Computed values

VSnO4 (Cmmm, No. 65), (100) slab, 6.5 Å thick film
functional: PBEsol
ionisation energy: 6.56 eV

CoAgAl2 (P4/mmm, No. 123), Ge at the Al position, (001) biaxial strain ε∥ = -2.4% (ordered-cell indexing), 6.25% Ge
functional: PBEsol
mean density of states in a window of roughly ±0.4 eV centred on EF: 0.402 states/eV per atom
spin polarization near EF: 6.35 %
total spin moment per cell: 3.894 μ_B
maximum local spin moment: 0.485 μ_B

Hf6ZrSnO16 (Amm2)
functional: MACE-MPA-0 (machine-learned potential)
remark: doubtful: the reference from which the result counts may be unsound
ΔH_mix relative to Hf3ZrO8 (I-42m) and Hf3SnO8 (I-42m): 6.726 meV atom⁻¹

diamond cubic Si, (111) slab, H-terminated 15.7 Å slab
functional: rSCAN
electron affinity: 3.81 eV

In2Ga2SSe3 (Cm, No. 8), nanosheet, 1-layer-thick film
functional: PBE0@PBE
remark: doubtful
electron affinity: 3.62 eV

Ti3CN2 (I4/mmm), (001) surface, 19.1 Å film
functional: RPBE
theoretical Eg: 0.00 eV

SnGe4 (Imm2, No. 44), As at the Ge position (site 5 of 5), with 12.5% arsenic
functional: PBE+D3(BJ)
mean density of states in a window of roughly ±0.4 eV centred on EF: 0.199 states/eV per atom

CdHgTe2 (Pmn21), (100) surface, 6.9 Å film
functional: PBEsol
γ_surf: 0.20 J/m^2

Li2ZrTeO6 (R3, No. 146), Hg at the Li position (site 1 of 2), 1 in every 8 substituted
functional: PBEsol
theoretical largest gap near EF: 2.527 eV
theoretical occupied-unoccupied gap: 0.000 eV
lab value: undoped Li2ZrTeO6 (R3): band gap 4.06 eV

Ga2AlPAs2 (P3m1, No. 156)
functional: r2SCAN+D3(BJ)
theoretical largest gap near EF: 1.479 eV
theoretical occupied-unoccupied gap: 1.479 eV

CoNiB (Ima2, No. 46), (010) slab, 7.4 Å thick film
functional: PBEsol
mean density of states in a window of roughly ±0.2 eV centred on EF: 0.977 states/eV per atom
spin polarization near EF: -25.39 %
maximum local spin moment: 1.304 μ_B

Rb3CsCl3I (Pm-3m, No. 221), Te at the I position, 1 in every 4 substituted
functional: PET-OMat-S (machine-learned potential)
energy of substitution: 2.18 eV

BiSbTe3 (R3m), sheet, 1 layer
functional: optB86b-vdW
electron affinity: 4.52 eV

YSc2Al2N5 (C2/m)
functional: SevenNet-0 (machine-learned potential)
remark: doubtful: the cell and its end members may not have kept one structure
ΔH_mix relative to YSc4N5 (I4/m) and YAl4N5 (I4/m): 22.56 meV atom⁻¹

Pt6Ge2Si (P31m, No. 157), neutral vacancy on the Ge sublattice, supercell size: 27 atoms, reference: pure elements
functional: LDA
E_f: 2.61 eV

tsumoite (BiTe), P at the Te position (site 2 of 3), 1 in every 18 substituted
functional: PBE+D3(BJ)
remark: doubtful
energy of substitution: 1.05 eV

Ge2BiSb3Te8 (Pm, No. 6)
functional: PBE
theoretical Eg: 0.00 eV

WVS3Te (Pmn21, No. 31), nanosheet, 1-layer-thick film
functional: optB88-vdW
mean density of states in a window of roughly ±0.2 eV centred on EF: 0.570 states/eV per atom

Cd3ZnTeSe3 (R3m, No. 160)
functional: PBE
mean atomic volume: 29.7 Å³ per atom

YSc2InN4 (I4/mmm), Sn substituting for Sc, 1 in 8
functional: PET-MAD-S 1.6 (machine-learned potential)
energy of substitution: 4.87 eV

AuInSe2 (R3m, No. 160)
functional: PBE+D3(BJ)
formation energy: -0.21 eV/atom

SnSi3 (Fmm2, No. 42), (010) slab, H-terminated 4.8 Å slab
functional: RPBE
ionisation energy: 4.86 eV

YTaSi2 (Pmc21, No. 26), (010) slab, 10.6 Å thick film
functional: PBEsol
WF: 3.28 eV

Cs2KScH6 (Fm-3m, No. 225)
functional: revTPSS
reciprocal of the direction-averaged inverse hole effective mass: 1.242 m0

Zr2Sn2SSe7 (Cm, No. 8), nanosheet, 2-layer slab
functional: PBE+D3(BJ)
mean density of states in a window of roughly ±0.2 eV centred on EF: 0.195 states/eV per atom

C38-type MnAlGe
functional: PBEsol
mean density of states in a window of roughly ±0.2 eV centred on EF: 0.538 states/eV per atom
spin polarization near EF: -52.11 %
maximum local spin moment: 1.726 μ_B
lab value: ordered moment 1.7 μB (Cu2Sb type, for Mn, M(I) site)

Ru2PSb (Pmn21, No. 31), (100) slab, 9.4 Å thick film
functional: PBE
mean density of states in a window of roughly ±0.2 eV centred on EF: 0.762 states/eV per atom

rutile MoO2, (100) slab, 4.7 Å thick film
functional: optB88-vdW
remark: doubtful: it includes the strain energy of another functional's geometry
γ_surf: 1.56 J/m^2

CsNa2BO3 (Pmmn, No. 59), (100) slab, 8.8 Å thick film
functional: PBE
mean nearest-neighbour distance: 1.905 Å
slab thickness between the outermost nuclei: 7.845 Å
shortest nearest-neighbor distance: 1.377 Å

HfTiSi4 (Amm2, No. 38), (010) slab, 5.4 Å thick film
functional: PBE
WF: 4.47 eV

RuCoNi (P3m1, No. 156), (11-20) slab, 3.8 Å thick film
functional: PBEsol
WF: 4.52 eV

BeZn2S2Se (Imm2, No. 44), (010) slab, 22.2 Å thick film
functional: r²SCAN
electron affinity: 2.88 eV